DFT results

compound & case & method & remark & quadrupole coupling C_Q of ¹⁷O [MHz] & field-gradient asymmetry η \\
\hline
a-InGaZnO$_4$ obtained at a quenching rate of 270 K ps⁻¹ & O atom (bonded to 2 In and 1 Ga at 1.84 to 2.17 Å), defect-free, quenched sample 1 & r2SCAN & such values missed their lab check; a learned potential made the glass & 6.17 & 0.34 \\